First-principles data

- the reaction RuCl2(CO)3* → RuCl(CO)3* + Cl* on Ru(0001) precovered with 15.7 Zn per nm², 1.02 nm² cell: optB88-vdW//rev-vdW-DF2 (remark: the same calculation in rev-vdW-DF2 missed its lab check on clean surfaces' barriers) transition-state energy relative to the gas-phase reactant -2.17 eV, transition-state energy relative to that on the clean surface, both referenced to the gas phase 2.55 eV
- reaction HI* → H* + I* on Rh(111) precovered with 1.9 (EtCp) per nm², cell cross-section 1.57 nm^2: r2SCAN+rVV10//rev-vdW-DF2 (remark: the same calculation in rev-vdW-DF2 missed its lab check on clean surfaces' barriers; any barrier to entering the layer is left out; the saddle is mainly another motion than the bond's breaking; the slab's lower magnetic state isn't used) transition-state energy relative to the gas-phase reactant -0.57 eV